DFT results

r2SCAN predicts that a Zn atom (neighbours O at 1.89, 1.99 and 2.01 Å; nearest metal Ga at 2.91 Å; 1.77 Å from the defect) at an O vacancy (charge +1; the missing O was bonded to 2 Ga and 1 Zn; nearest metals Zn at 1.8 Å, Ga at 1.9 Å, Ga at 2.3 Å, Ga at 2.9 Å and Ga at 3.6 Å) in amorphous 1:2:1 indium-gallium-zinc oxide (remark: a learned potential made the glass; this form is never the stable one in HSE06) has a net s spin on the atom (in its PAW sphere) of 0.026 electrons, a net p spin on the atom (in its PAW sphere) of 0.039 electrons and a net d spin on the atom (in its PAW sphere) of 0.014 electrons.

PBEsol on r2SCAN+rVV10 geometries gives rutile-structured TiO2 with 2 aluminum substituted for titanium and 1 missing oxygen atom per 8 formula units (lowest arrangement found, (110) film strained 50% of the way to the lattice of IrO2, space group Cm, the ideal rutile cell's axes a ≤ b) (remark: not checked against measurements) a mean Born effective charge of Al along a of 3.49 e, a mean Born effective charge of Al along b of 3.49 e, a mean Born effective charge of Al along c of 3.51 e, a mean Born effective charge of Ti along a of 5.27 e, a mean Born effective charge of Ti along b of 5.27 e and a mean Born effective charge of Ti along c of 6.21 e.

HISS predicts that the O-site Cl dopant in amorphous InGaZnO (In/Ga/Zn = 4/2/3) (at an O site originally bonded to In at 2.05 Å, In at 2.10 Å, In at 2.11 Å, Fermi level at the conduction band minimum, against ½Cl2 and ½O2) (remark: a learned potential made the glass; not checked against measurements; one site in one model) has a formation energy (charge +1) of 2.29 eV.

r2SCAN+rVV10 gives the reaction C5HF6O2* + H2O → Hhfac + OH* at a full inhibitor layer of hexafluoroacetylacetone (enol) (bound by Hhfac → C5HO2F6* + ½ H2; 2.0 per nm²) on bare W(110) (1.48 nm² cell) (remark: this method missed its lab check on layers' densities and losses) an activation barrier (from the adsorbed state) of 0.64 eV, a transition-state energy (relative to the separated reactants) of -0.49 eV, a reaction energy (from the separated reactants to the adsorbed products) of -0.68 eV, a reaction energy (from the separated reactants to the separated products) of 3.03 eV and a desorption energy of the gaseous product of 3.71 eV.

r2SCAN predicts that oxygen-site phosphorus (P_O) in corundum (Al2O3) (net spin 0 μB at charge +7 and 1 μB at charge +6) (remark: it has rearranged away from the named sites; one charge is never the lowest (negative U); the same atoms are lower as another defect; an unsure charge correction; such values missed their lab check) has an emission width at 0 K (electron capture at charge +7) of 0.70 eV.

rev-vdW-DF2 predicts that TiCpCl2 adsorbed on Si/Ti-terminated C54-TiSi2(131) (axes a < b < c) has a shortest bond from adsorbate Ti to surface Si of 2.62 Å, a shortest bond from adsorbate Ti to surface Ti of 3.30 Å, a shortest bond from adsorbate Cl to surface Ti of 2.36 Å, a longest Ti-C bond length within the adsorbate of 2.40 Å, a longest C-C bond length within the adsorbate of 1.43 Å and a longest Ti-Cl bond length within the adsorbate of 2.46 Å.

r2SCAN+rVV10//rev-vdW-DF2 gives the H-elimination step cyclo[CH2CH2CH2CH2CH]* → cyclo[CH2CH2CH2CHCH]* + H* on an Ru(10-11) slab (remark: not checked against measurements) a reaction energy (each species adsorbed separately) of -0.68 eV.

PBEsol ΔSCF on r2SCAN geometries gives boron-site aluminum (Al_B) in hexagonal BN (at the measured lattice, charge 0, atom: B with 3 N at 1.43 to 1.50 Å, 2.7 Å from the defect) (remark: such values missed their lab check, which had only other elements) a core-level B 1s binding-energy shift (relative to the perfect crystal) of 0.70 eV.

B2GP-PLYP-D3(BJ)//ωB97X-D3(BJ) predicts that gaseous GeHI2 (name: diiodogermyl radical) (remark: not checked against measurements) has a vertical ionization energy of 8.23 eV, an adiabatic ionization energy of 7.52 eV and an adiabatic electron affinity of 3.15 eV.

ωB97M-V//ωB97X-D3(BJ) predicts that the gas-phase dissociative electron attachment e⁻ + Hhfac → CF3C(O)CHC(CF2)OH⁻ + F (parent molecule: hexafluoroacetylacetone (enol)) (remark: not checked against measurements) has a thermochemical threshold energy at 0 K of 2.08 eV.

LAK on r2SCAN geometries predicts that an O atom (bonded to 2 In, 1 Ga and 1 Zn; 3.68 Å from the defect) at an O vacancy holding one H (charge +1; as H on metal; the missing O was bonded to 4 In; nearest metals In at 2.0 Å, In at 2.3 Å, In at 2.6 Å, In at 2.6 Å and In at 3.5 Å) in amorphous 4:1:1 indium-gallium-zinc oxide (remark: such values missed their lab check; a learned potential made the glass) has a quadrupole coupling C_Q of ¹⁷O of -1.51 MHz.

rev-vdW-DF2 predicts that SiHCl3 on Mo(110) (remark: this method missed its lab check; some starts fell apart, so it may be short-lived) has an adsorption energy (negative if bound) of -0.62 eV and a formation energy (against HCl(g), SiH4(g) and H2(g)) of -3.04 eV.

PBEsol + harmonic transition-state theory on rescaled r2SCAN geometries and vibrations gives B migration by the interstitial mechanism in TiAl3 (space group I4/mmm) (in the fastest direction, within the (001) plane) (remark: not checked against measurements) a log10 of the diffusivity in m²/s (100 °C) of -23.7, a log10 of the diffusivity in m²/s (400 °C) of -15.9, a log10 of the diffusivity in m²/s (800 °C) of -12.3, an activation energy of diffusion (Arrhenius slope at 400 °C) of 1.29 eV and a log10 of the diffusion prefactor D0 in m²/s (400 °C) of -6.3.

r2SCAN-D4//ωB97X-D3(BJ) predicts that gaseous ZrCl4(OH2) (name: aquatetrachlorozirconium) (remark: not checked against measurements) has a vertical ionization energy of 10.56 eV, an adiabatic ionization energy of 9.95 eV, a vertical electron affinity of 0.76 eV, an adiabatic electron affinity of 1.34 eV and an anion vertical detachment energy of 1.87 eV.

HSE06 gives zirconium-site tungsten (W_Zr) in monoclinic ZrO2 (net spin 2 μB at charge 0 and 3 μB at charge -1) a mass-weighted displacement ΔQ between the charge states (0/-1) of 3.71 amu^½ Å and a largest displacement of an atom between the charge states (0/-1) of 0.36 Å.

transition-state theory on rev-vdW-DF2//r2SCAN+rVV10 predicts that the reaction O-H* + MoF6 → O-MoF5* + HF on amorphous Ta2O5 surface with an OH density of 4.7 nm⁻² (1.27 nm² cell, gas at 10 Pa) (remark: this method missed its lab check on sticking probabilities; a lower path may exist; a proton moves first, over the path's highest saddle; includes a surface proton's move; one patch of a glass that a learned potential made; other bonds change too; the slab has a lower form) has a Arrhenius activation energy of the reaction from the adsorbed state (250 °C) of 0.04 eV and a log10 of the rate constant of the reaction from the adsorbed state in s⁻¹ (250 °C) of 12.7.

transition-state theory on optB88-vdW//r2SCAN+rVV10 predicts that the reaction [C5H6O2]H* + Hf(NMe2)4 → [C5H6O2]Hf(NMe2)3* + HNMe2 (Hf(NMe2)4 = tetrakis(dimethylamido)hafnium) at a full inhibitor layer of acetylacetone (enol) (bound by Hacac → C5H7O2* + ½ H2; 2.4 per nm²) on Pt (111), bare (1.67 nm² cell, gas at 10 Pa) (remark: not checked against measurements; with estimated vibrations) has a log10 of the net rate per site in s⁻¹, ignoring competing reactions (150 °C) of 4.1, a log10 of the net rate per site in s⁻¹, ignoring competing reactions (250 °C) of 2.9 and a log10 of the net rate per site in s⁻¹, ignoring competing reactions (350 °C) of 1.5.

r2SCAN gives an H atom (neighbours Ga at 1.61 Å (which has 3 O), Zn at 1.94 Å (4 O); nearest O at 2.64 and 2.75 Å) at an O vacancy holding one H (charge +1; as H on metal; the missing O was bonded to 1 In, 1 Ga and 2 Zn; nearest metals Ga at 1.9 Å, Zn at 2.3 Å, Zn at 2.4 Å, In at 2.5 Å and Zn at 3.2 Å) in amorphous InGaZnO4 (remark: such values missed their lab check, which had only other elements; a learned potential made the glass) a quadrupole coupling C_Q of ²H of 0.069 MHz and a field-gradient asymmetry η of 0.17.

PBEsol predicts that SrTiO3 perovskite (1 Ca_Ti + 1 O vacancy per 8 f.u.) (lowest arrangement found, stress-free, space group P1, pseudocubic axes a ≤ b ≤ c) (remark: the same calculation in r2SCAN+rVV10 missed its lab check; the cell is polar, so this may be a frozen ferroelectric's response; omits the quantum motion that keeps real SrTiO3 non-polar) has a soft-mode frequency along a of 122 cm-1, a soft-mode frequency along b of 38 cm-1, a soft-mode frequency along c of 139 cm-1, a soft-mode share of the ionic permittivity along a of 0.10, a soft-mode share of the ionic permittivity along b of 0.22 and a soft-mode share of the ionic permittivity along c of 0.10.

CCSD(T)//ωB97X-D3(BJ) gives the gas-phase silylation NbBr5 + Si2H6 → Nb(SiH3)Br4 + SiH3Br (remark: not checked against measurements) a reaction enthalpy at 298 K of 1.0 kJ/mol.

scalar-relativistic ωB97M-V gives an isolated pair of neutral F and Pt atoms (lowest electronic state found, relative to the separate atoms) (remark: not checked against measurements; lacks spin-orbit coupling, which matters here) an interaction energy (0.8 Å apart) of 186.0 eV, an interaction energy (0.9 Å apart) of 111.1 eV, an interaction energy (1 Å apart) of 66.14 eV, an interaction energy (1.1 Å apart) of 38.17 eV, an interaction energy (1.2 Å apart) of 20.73 eV and an interaction energy (1.3 Å apart) of 10.06 eV.

HSE06 predicts that V_O near the a-HfO2/a-Al2O3 interface (0.3 Å into the amorphous Al2O3 from interface 2, at a site bonded to 1 Al + 2 Hf) (remark: one site in one model) has a net spin moment (charge state +1) of 1 μB, a shortest distance across the vacancy, Al-Hf (charge state +1) of 3.27 Å and a largest Hirshfeld spin of one atom, on Hf (charge state +1) of 0.31 μB.

HSE06-D3(BJ)//r2SCAN+rVV10 gives the etch reaction GaF3(s) + HCOOH(g) → GaF2(HCOO)(g) + HF(g) of GaF3(s) (space group R-3c) (remark: only r2SCAN+rVV10 has a lab check's verdict) an overall reaction energy per atom removed of 2.10 eV.

r2SCAN+rVV10 predicts that Hf0.5Zr0.5O2:Sc,Ta (3.12 and 3.12 cat%, respectively) in the monoclinic P21/c phase (stress-free, one quasi-random Hf15Zr15ScTaO64 cell) has an effective coordination number of Ta of 6.6, a mean bond length of Ta of 2.044 Å, an effective coordination number of O of 3.4 and a mean bond length of O of 2.131 Å.